Computed values

We ran r2SCAN meta-GGA on Ga<sub>3</sub>CoZr<sub>2</sub> (Cm, No. 8) and found that its magnetic moment is 0.00 μB/atom. When AlPt<sub>4</sub>Ti<sub>3</sub> (Pmma, No. 51) is calculated with r2SCAN meta-GGA, the magnetic moment is 0.00 μB/atom. When europium hydride bromide (P4/nmm, No. 129) is calculated with r2SCAN meta-GGA, the magnetic moment is 2.33 μB/atom. We ran r²SCAN+U on CuTa<sub>2</sub>P<sub>6</sub>O<sub>21</sub> (P2<sub>1</sub>/c, No. 14) and found that its magnetic moment is 0.03 μB/atom. We ran r²SCAN+U on NiAsO4 (I41md) and found that its magnetic moment is 0.17 μB/atom. We ran r2SCAN meta-GGA on VNb<sub>3</sub>Ta<sub>4</sub> (P4/mmm, No. 123) and found that its magnetic moment is 0.00 μB/atom. When GaRuCoCr (F-43m, No. 216) is calculated with r2SCAN meta-GGA, the magnetic moment is 0.00 μB/atom. When Tc(SeO3)2 (P21/c) is calculated with r2SCAN meta-GGA, the magnetic moment is 0.00 μB/atom. When PtRh<sub>2</sub>Cr (I-4m2, No. 119) is calculated with r2SCAN meta-GGA, the magnetic moment is 0.00 μB/atom. We ran r2SCAN meta-GGA on Ga<sub>6</sub>Fe<sub>6</sub>La (Immm, No. 71) and found that its magnetic moment is 1.08 μB/atom. We ran r²SCAN+U on W<sub>2</sub>AmFrO<sub>8</sub> (P-1, No. 2) and found that its magnetic moment is 0.50 μB/atom. When PtBa<sub>2</sub>LiO<sub>6</sub> (Fm-3m, No. 225) is calculated with r2SCAN meta-GGA, the magnetic moment is 0.00 μB/atom. When RuTa<sub>14</sub>Ti (Cmmm, No. 65) is calculated with r2SCAN meta-GGA, the magnetic moment is 0.06 μB/atom. When ScPdLa<sub>2</sub>O<sub>6</sub> (C2/m, No. 12) is calculated with r2SCAN meta-GGA, the magnetic moment is 0.00 μB/atom. We ran r2SCAN meta-GGA on RuFeTa<sub>2</sub>As<sub>2</sub> (Pm, No. 6) and found that its magnetic moment is 0.00 μB/atom. When MnCdK<sub>2</sub>Br<sub>6</sub> (P2<sub>1</sub>/c, No. 14) is calculated with r²SCAN+U+rVV10, the magnetic moment is 0.00 μB/atom. We ran r2SCAN meta-GGA on Sn<sub>2</sub>P<sub>5</sub>O<sub>15</sub> (Pc, No. 7) and found that its magnetic moment is 0.00 μB/atom. We ran r²SCAN+U on NaCu3Ru4O12 (Im-3) and found that its magnetic moment is 0.30 μB/atom. When Ru<sub>2</sub>Y (Fd-3m, No. 227) is calculated with r2SCAN meta-GGA, the magnetic moment is 0.11 μB/atom. When hexagonal cesium manganese fluoride (P6<sub>3</sub>/mmc, No. 194) is calculated with r²SCAN+U, the magnetic moment is 0.00 μB/atom. We ran r2SCAN meta-GGA on InSr<sub>3</sub> (P4/mmm, No. 123) and found that its magnetic moment is 0.06 μB/atom. When Mn2VSbO6 (P21/c) is calculated with r²SCAN+U, the magnetic moment is 0.00 μB/atom. We ran r²SCAN+rVV10 on Al(SeO<sub>3</sub>)<sub>2</sub>·2H<sub>2</sub>O (P2<sub>1</sub>/c, No. 14) and found that its magnetic moment is 0.07 μB/atom. We ran r2SCAN meta-GGA on Sc5Ga2Sb2 (Cmce) and found that its magnetic moment is 0.10 μB/atom. We ran r²SCAN+U on BiCo2O6 (P-31m) and found that its magnetic moment is 0.11 μB/atom. We ran r2SCAN meta-GGA on BaCa2Au (Cmcm) and found that its magnetic moment is 0.03 μB/atom. We ran r2SCAN meta-GGA on Ni<sub>5</sub>CaAs<sub>2</sub> (Immm, No. 71) and found that its magnetic moment is 0.11 μB/atom. We ran r2SCAN meta-GGA on Eu(BH4)3 (Fm-3c) and found that its magnetic moment is 0.00 μB/atom. We ran r2SCAN meta-GGA on CuAg<sub>2</sub>LiCl<sub>6</sub> (P1, No. 1) and found that its magnetic moment is 0.00 μB/atom. We ran r2SCAN meta-GGA on V5W4Fe (P4/mmm) and found that its magnetic moment is 0.04 μB/atom. We ran r²SCAN+U on VMnMg<sub>30</sub>O<sub>32</sub> (P4/mmm, No. 123) and found that its magnetic moment is 0.03 μB/atom. When K2PuNb3O12 (R-3m) is calculated with r²SCAN+U, the magnetic moment is 0.00 μB/atom.